We ran RPBE on the (101) L10 NiPt surface [P4/mmm] (remark: on (101), next to Ni and Pt) and found that its RPBE dissociative adsorption energy of H2O (adjacent fragments) is 0.30 eV.
We ran DFT (r2SCAN) on Ag8Ta(BC4N4)7(CN)4 [R3] (remark: the magnetic order is undecided) and found that its net magnetization is 0.0 μB per atom.
When distrontium stannate [P4_2/ncm] is calculated with DFT (r2SCAN), the volume is 15 Å³/atom.
When Ni3Sn-type La3Al [P63/mmc] is calculated with DFT (r2SCAN), the ρ_calc is 5.95 g/cm³, the energy relative to the most stable decomposition products is -26 meV per atom, the E_coh is 4.11 eV atom⁻¹ and the density of states at the Fermi energy is 1.15 per eV per atom. As measured, it has a density of 5.971 g/cm³ (hexagonal, X-ray density).
When the (01-15) CdInPS surface [R3m] is calculated with r2SCAN+rVV10 (remark: may be polar), the surface energy per unit area is 0.9 J/m².
When neutral V_O in ZrGe2O6 [P4_2/mnm] is calculated with DFT (r2SCAN), the change in net spin moment caused by a single vacancy is 0.00 μB.
When L-SbOF [Pnma] is calculated with G0W0 from r2SCAN, the calculated difference between the direct and fundamental G0W0 band gaps without excitonic effects is 0.38 eV.
When the copper chromium oxide Cu5Cr2O10 [P-1] is calculated with r2SCAN+U+rVV10, the calculated smallest direct gap is 0.59 eV.
We ran DFT (r2SCAN) on Ta24W7Cu intermetallic [Fm-3m] and found that its bulk modulus is 221 GPa.
When chalcopyrite AgInS2 [I-42d] is calculated with DD-r2SCANH with spin-orbit coupling, the calculated E_g is 1.7 eV. Measurements on it find a band gap of 1.87 eV (chalcopyrite, direct).
We ran DFT (r2SCAN) on the (110) Sc2Ir5GeB2 surface [P4/mbm] and found that its surface energy per unit area is 2.0 J/m².
We ran hybrid DFT (HSE06) on Hf2GeN [P6_3/mmc] and found that its calculated E_g is 0.0 eV.